{"compound": "MgFeSiO4", "space_group": "Imm2", "method": "DFT (PBEsol)", "formation energy per atom [eV atom⁻¹]": -2.27}
{"compound": "TlTaN2", "space_group": "R-3m, rhombohedral", "method": "r2SCAN+rVV10", "formation energy per atom [eV atom⁻¹]": -0.65}
{"compound": "H2Si3O5", "space_group": "Ama2, orthorhombic", "method": "r2SCAN meta-GGA", "formation energy per atom [eV atom⁻¹]": -2.23}
{"compound": "NaInPb2", "space_group": "P4/mmm", "method": "r2SCAN meta-GGA", "theoretical density [g/cm³]": 8.21, "cohesive energy [eV atom⁻¹]": 2.43, "D(EF) [per eV per atom]": 0.40}
{"compound": "TiCuSn", "space_group": "P63/mmc, hexagonal", "method": "r2SCAN meta-GGA", "formation energy per atom [eV atom⁻¹]": -0.22}
{"compound": "AgClF", "space_group": "Cmmm, orthorhombic", "method": "r2SCAN meta-GGA", "formation energy per atom [eV atom⁻¹]": -0.89}
{"compound": "LuURh2", "space_group": "Fm-3m", "method": "r2SCAN meta-GGA", "theoretical density [g/cm³]": 13.12, "cohesive energy [eV atom⁻¹]": 5.85, "D(EF) [per eV per atom]": 0.974}
{"compound": "YMn4Au3", "space_group": "P4/nmm", "method": "r2SCAN meta-GGA", "formation energy per atom [eV atom⁻¹]": -0.40}
{"compound": "NaAg2TaTe4", "space_group": "I-42m, tetragonal", "method": "r2SCAN+rVV10", "net magnetic moment μ [μ_B/atom]": 0.00}
{"compound": "TmScPt2", "space_group": "Fm-3m, cubic", "method": "DFT (PBE)", "formation energy per atom [eV atom⁻¹]": -1.22}
{"compound": "Ag3Ga", "space_group": "P63/mmc, hexagonal", "method": "r2SCAN meta-GGA", "volume [Å3/atom]": 16.9}
{"compound": "N2SeS2O2", "space_group": "P21, monoclinic", "method": "r2SCAN+D4", "net magnetic moment μ [μ_B/atom]": 0.00}
{"compound": "CsF3", "space_group": "R-3m, rhombohedral", "method": "r2SCAN+rVV10", "shear modulus μ [GPa]": 10, "Young's modulus of elasticity [GPa]": 27}
{"compound": "MoIBr3", "space_group": "P2/m, monoclinic", "method": "r2SCAN+rVV10", "volume [Å3/atom]": 33.2}
{"compound": "CsGeF3", "space_group": "R3m, rhombohedral", "method": "r2SCAN+rVV10", "calculated bandgap [eV]": 4.16}
{"compound": "CaInAlP2", "space_group": "P63mc", "method": "HSE06 hybrid DFT", "calculated bandgap [eV]": 1.02}